| crystal | space group | case | functional | result |
|---|---|---|---|---|
| monoclinic Ag₂GeSn₃Te₆ | C2/m | - | DFT-r2SCAN | lattice constant a 18.76 Å; lattice constant b 4.303 Å; lattice constant c 8.603 Å; density 6.917 g/cm³; mean distance to the nearest neighbour 3.006 Å; β of the conventional cell 102.9 ° |
| orthorhombic PdPt₂Ta | Pmmn | +0.8% biaxial strain in the (001) plane | DFT-r2SCAN | lattice constant a 4.613 Å; lattice constant b 5.605 Å; lattice constant c 4.836 Å; density 18.00 g/cm³; mean distance to the nearest neighbour 2.759 Å; shortest distance from Ta to its first shell of neighbours 2.756 Å |